Q: What does DD-RSH-CAM with spin-orbit coupling give for BaGeO3 (P212121)?
A: The calculated excess of the least direct gap over the band gap by DD-RSH-CAM is 0.05 eV.